At the r2SCAN meta-GGA level, Sr2Pd3AlSi4 in P-4m2 shows an atomic volume of 18.7 Å^3/atom. At the r2SCAN meta-GGA level, orthorhombic Ga₆Ru₅Fe in Immm shows an atomic volume of 13.5 Å^3/atom. According to r2SCAN meta-GGA, tetragonal In₅FeHf in P4/mmm has an atomic volume of 21.4 Å^3/atom. According to r2SCAN meta-GGA, hexagonal Bi₂CuZr₆ in P-62m has an atomic volume of 22.4 Å^3/atom. According to r2SCAN+U, trigonal Nb₂PuRb₃O₈ in P-3m1 has an atomic volume of 19.3 Å^3/atom. According to r2SCAN meta-GGA, orthorhombic Al₃PtLa₂CaGe₂ in Amm2 has an atomic volume of 22.0 Å^3/atom. According to r2SCAN meta-GGA, monoclinic TaMn₂Ag₂S₆ in C2/m has an atomic volume of 19.2 Å^3/atom. According to r2SCAN meta-GGA, SrMnS2 in Cmcm has an atomic volume of 23.3 Å^3/atom. According to r2SCAN+rVV10, monoclinic TmTl₃Se₃ in P2₁/m has an atomic volume of 30.6 Å^3/atom. At the r2SCAN meta-GGA level, tetragonal In₅Ti₂Zr in I4/mmm shows an atomic volume of 20.6 Å^3/atom. According to r2SCAN meta-GGA, monoclinic Ag₂Sr₈Si in Cm has an atomic volume of 41.9 Å^3/atom. At the r2SCAN meta-GGA level, YZr3Ru4 in R-3m shows an atomic volume of 17.9 Å^3/atom.